Computed values

| crystal | symmetry | functional | atomic volume [Å^3/atom] |
|---|---|---|---|
| Cd5Zn3S7Te | Cm | HSE06 | 24.3 |